Crystal, Space group, Case, Theory, ω at 50% κ_ph accumulation [cm^-1], ω at 90% κ_ph accumulation [cm^-1]
MnGeO3, C2/c, at 300 K, r²SCAN+U, 62, 186
monoclinic BaBi2O4 (barium bismuth oxide), No. 12, evaluated at temperature T = 300 K, r²SCAN+rVV10, 41, 345
tetragonal Mn2FeGe5 (manganese iron germanide), No. 118, evaluated at temperature T = 600 K, DFT-r2SCAN, 46, 205
rhombohedral NiFeO3 (nickel iron oxide), No. 146, evaluated at temperature T = 300 K, r²SCAN+U, 86, 188
monoclinic Ag2MgF8 (silver magnesium fluoride), No. 14, evaluated at temperature T = 300 K, DFT-r2SCAN, 44, 157
monoclinic AuSbTe, No. 15, evaluated at temperature T = 600 K, r²SCAN+rVV10, 28, 54
cubic Ba2NiUO6 (barium nickel uranium oxide), No. 225, evaluated at temperature T = 300 K, r²SCAN+U, 72, 293
rhombohedral CrVF6 (chromium vanadium fluoride), No. 148, evaluated at temperature T = 600 K, r²SCAN+U, 88, 335
orthorhombic MgZnPtO4 (magnesium zinc platinum oxide), No. 74, evaluated at temperature T = 600 K, DFT-r2SCAN, 67, 196
MgF2, Pbcn, at 300 K, DFT-r2SCAN, 123, 315
triclinic LVPF, No. 2, evaluated at temperature T = 300 K, r²SCAN+U, 77, 275
trigonal molybdenum sulfoselenide, No. 164, evaluated at temperature T = 600 K, r²SCAN+rVV10, 85, 144
trigonal ThAg2P2 (thorium silver phosphide), No. 164, evaluated at temperature T = 600 K, DFT-r2SCAN, 44, 111
cotunnite hafnium(IV) oxide, No. 62, evaluated at temperature T = 300 K, DFT-r2SCAN, 93, 365
Sr2CuZnO2Se2, P3m1, at 300 K, DFT-r2SCAN, 54, 121
orthorhombic HgCd3S4 (mercury cadmium sulfide), No. 31, evaluated at temperature T = 300 K, r²SCAN+rVV10, 30, 105